Computed values

We ran SevenNet-0 (machine-learned potential) on Nb2WVO8 in Cmmm (remark: not the ground state; without LO-TO splitting) and found that its highest zone-center phonon is 609 cm⁻¹.
We ran TPSS on FeCoNi6 in Pmm2 and found that its density of states within about 0.2 eV of the Fermi level is 1.082 states/eV per atom, its spin polarisation near the Fermi level is -70.55 % and its largest spin moment on one atom is 2.798 μB.